We ran r2SCAN+rVV10 on the band of the antisymmetric deformation of CH3 bonded to Ir (mixed with the antisymmetric deformation of CH3 bonded to Ga; 2 modes per cell) at the reacting site after the step GaMe3 → GaMe2* + Me* on pristine Ir(111) slab (1.0 nm² surface cell) (remark: the product may have lower forms) and found that its share of the named motion in the band is 67 %. We ran r2SCAN+rVV10 on the band of the wag of CH2 bonded to C and O (mixed with the umbrella of CH3 bonded to C; 3 modes per cell) at the reacting site after the step O-H* + Hf(OEt)4 → O-Hf(OEt)3* + EtOH on α-cristobalite SiO<sub>2</sub>(101) surface with 4.9 single silanol groups per nm² (1.6 nm² surface cell) (remark: the product may have lower forms) and found that its share of the named motion in the band is 56 %. When the band of the umbrella of CH3 bonded to C (mixed with the antisymmetric deformation of CH3 bonded to C; the lower in wavenumber of 2 such; one mode per cell) at the reacting site before the step Et* + H* → C2H6 (earlier: C2H6 dissociates at a bond to H) on pristine Mo(110) slab (1.1 nm² surface cell) is calculated with r2SCAN+rVV10, the share of the named motion in the band is 55 %. We ran r2SCAN+rVV10 on the band of the rock of CH3 bonded to N (the 3rd highest in wavenumber of 3 such; 2 modes per cell) at the reacting site after the step O-H* + SiMe2(NMe2)2 → O-SiMe2(NMe2)* + HNMe2 on hydroxylated α-Al2O3(0001), with 15.3 bridging OH per nm² (1.4 nm² cell) (remark: the product may have lower forms) and found that its share of the named motion in the band is 76 %.